* Co5Ir (C2/m): DFT-LDA near-Fermi-level density of states (DOS, window half-width ≈ 0.2 eV) 1.489 states/eV per atom, spin polarization near E_F -22.71 %, largest atomic spin magnetic moment 1.693 Bohr magnetons
* CdZnS2 (P-4m2), -1% uniaxial strain along [110]: hybrid DFT (HSE06) calculated minimum direct band gap 2.340 eV
* ordered Zr0.5Ti0.5Si (P21/m): PET-MAD-S 1.6 (machine-learned potential) mean atomic volume 16.3 Å^3/atom
* In3CrMn2O9 (Cmcm): PBE+U magnetic moment per atom 0.73 Bohr magnetons per atom
* Rh3Cr2Ca2C4 (Fmmm): DFT (PBE) largest atomic spin magnetic moment 0.000 Bohr magnetons
* BaCu2O2 (I41/amd), -4.5% biaxial strain in the (100) plane: rigid-ion Morse (force field) strain energy 35.90 meV per atom, ⟨σ_∥⟩ (tension positive) -8.805 GPa
* AlInO3 (R32): MACE-MPA-0 (machine-learned potential) bulk modulus K 186 GPa
* ordered Sn0.125Si0.875 (P-43m): DFT-LDA bulk modulus K 87 GPa
* CoNiB (Fmmm), at 8 GPa: DFT (PBEsol) magnetic moment per atom 0.15 Bohr magnetons per atom
* Pb3F5I (Cmc21), at 1.5 GPa: DFT-LDA mean atomic volume 18.1 Å^3/atom
* NbZr3N4 (Cmmm), +3.38% shear strain between [001] and [010]: DFT (PBEsol) minimum optical phonon frequency ω_min at the Γ point (imaginary modes negative) 137.1 cm^-1
* HfSiO4 (P63mc): r²SCAN+rVV10 (remark: doubtful) hole conductivity effective mass (directional harmonic mean) 2.159 m_0
* SnSi2CGe2 (I-4m2): DFT (PBEsol) formation energy from the elements 0.41 eV per atom
* Co3PbYO7 (Cm): PBE+U mean atomic volume 14.0 Å^3/atom
* Zn2SbBr (P3m1): DFT (PBE) mean atomic volume 30.9 Å^3/atom
* NdEuMgP3 (Pnma): PBE+U formation energy from the elements -1.05 eV per atom
* ZnCdCaSb2 (P3m1), -2% biaxial strain in the (0001) plane: SevenNet-0 (machine-learned potential) mean atomic volume 27.9 Å^3/atom
* GaSb3SeTe5 (Imm2): DFT (r2SCAN) (remark: doubtful) near-Fermi-level density of states (DOS, window half-width ≈ 0.2 eV) 0.451 states/eV per atom
* AlIn2As3 (P3m1): DFT (PBEsol) formation energy from the elements -0.26 eV per atom
* ordered Ga0.5In0.5As0.25Sb0.75 (Pm): MACE-MPA-0 (machine-learned potential) minimum optical phonon frequency ω_min at the Γ point (imaginary modes negative) 39.63 cm^-1
* TiSnBa2Se6 (Pmm2): DFT-LDA near-Fermi-level density of states (DOS, window half-width ≈ 0.2 eV) 0.304 states/eV per atom
* TiSr2N2F2 (I4/mmm), at 10 GPa: DFT (r2SCAN) hole conductivity effective mass (directional harmonic mean) 0.848 m_0
* ordered Sn0.125Ge0.875 (Cm), +2.25% shear strain between [010] and [100]: DFT (PBE) average nearest-neighbor distance 2.513 Å, smallest first-neighbour distance of germanium 2.473 Å, longest center-to-vertex distance in the Ge coordination polyhedron 2.667 Å
* ordered Ca0.5Sr0.5SnSe3 (Fm-3m): SevenNet-l3i5 (machine-learned potential) mean atomic volume 29.4 Å^3/atom
* HgCd2BeTe4 (Pmm2): WC calculated minimum direct band gap 0.614 eV
* BiAgAsI (R3m): r²SCAN+D4 average electron effective mass 0.25 m_0
* ordered W0.5Mo0.5Te2 (Pm), +1% biaxial strain in the (001) plane: PBE+D3(BJ) unit cell dimension a 6.358 Å, b lattice parameter 3.510 Å, cell parameter along the c axis 13.17 Å, crystal density 8.930 g/cm3, average nearest-neighbor distance 2.732 Å, smallest first-neighbour distance of tellurium 2.686 Å
* Al2S3 (R-3c), +3% biaxial strain in the (0001) plane, other dimensions held: HSE06@PBE calculated minimum direct band gap 3.416 eV [measured: unstrained Al2S3 (α, P61): band gap 4.1 eV (300 K)]
* Ti3SiO8 (C2/m), on the lattice of Sn3SiO8: DFT (PBEsol) average nearest-neighbor distance 1.930 Å, avg. NN distance at the Ti site (6 neighbors) 2.033 Å
* WHfN2 (P-6m2), +1.5% biaxial strain in the (0001) plane: LAK near-Fermi-level density of states (DOS, window half-width ≈ 0.2 eV) 0.249 states/eV per atom, average Fermi velocity 2.676 10⁵ m/s
* ordered MoS0.5SeTe0.5 (P3m1), at 8 GPa: PBE+D3(BJ) change in cell volume -9.932 %
* Al2PAs (Cm): PET-OMAD-S (machine-learned potential) (remark: without LO-TO splitting) highest optical phonon frequency at Γ 422 cm^-1